## Pt_5 adsorbed on pristine β-Mo2N(001), lowest-energy structure found, unreacted with the surface
r²SCAN+rVV10 results
remark: this method missed its lab check; rests on an intact structure that is metastable against reacting with the surface; the slab's magnetism may be an artefact; a cluster changed between flat and heaped in this method
energy to split into adsorbed clusters of 3 and 2 atoms: 2.29 eV